Calculated properties

With DFT-LDA, we obtain for Ga3Al2N2SbP2 [#8] (remark: doubtful: it includes the strain energy of another functional's geometry) an energy of mixing from Ga3Al2N2P3 and Ga3Al2N2Sb3 in the Cm structure of 16.35 meV/atom.